KSbZn in P4/nmm
functional: HSE06+D3
net magnetization: 0.00 μ_B/atom

CsCuSe in Cmcm
functional: HSE06
net magnetization: 0.00 μ_B/atom

CaFeLiN2 in C2/m
functional: r²SCAN
net magnetization: 0.00 μ_B/atom

Li3BaCd2P3 in P63/mmc
functional: r2SCAN+rVV10
net magnetization: 0.00 μ_B/atom

Al2Pd3 in I4/mmm
functional: vdW-DF-cx
net magnetization: 0.00 μ_B/atom

Au2BaO4 in I4_1/a
functional: r²SCAN
net magnetization: 0.00 μ_B/atom

Pb2Ra3Se2 in R-3m
functional: r2SCAN+rVV10
net magnetization: 0.00 μ_B/atom

OsSc in Pm-3m
functional: r²SCAN
net magnetization: 0.00 μ_B/atom